Calculated properties

monoclinic InLa4Si [P21/m] by DFT (r2SCAN) => μ_0M_s 0.026 T, spin polarization P at the Fermi energy 12 %